Simulation summary

A gold interstitial (Au_i) in hexagonal GaN (charge +1, atom: Au with 2 N at 1.97 to 2.04 Å and 4 Ga at 2.26 to 2.73 Å, part of the defect) was studied in r2SCAN ΔSCF (remark: such values missed their lab check, which had only other elements; the frozen core may make Au's shifts too large), where its core-level Au 4f binding-energy shift (relative to Au on Ga's site at charge -2) equals 3.85 eV, its initial-state part of the Au 4f shift (relative to Au on Ga's site at charge -2) equals 3.88 eV and its final-state (screening) part of the Au 4f shift (relative to Au on Ga's site at charge -2) equals -0.03 eV.